hexagonal Gd2O3 (space group P-3m1), (0001) surface, 17.5 Å film by DFT (PBEsol) → E_vac − E_CBM 2.85 eV [experiment: Gd2O3 (Ia-3): electron affinity 2.5 eV]
zinc-blende GaAs (space group F-43m), (110) surface, 10.1 Å film by DFT (r2SCAN) → E_vac − E_CBM 4.15 eV [experiment: electron affinity 4.07 eV (single crystal, (110) face, photoelectric threshold minus gap)]